1. Sc4In3N7 [R-3m], R-3m order with 43% unlike pairs: PBE ΔE relative to the R-3m ordered structure (14% unlike pairs) 18.93 meV per atom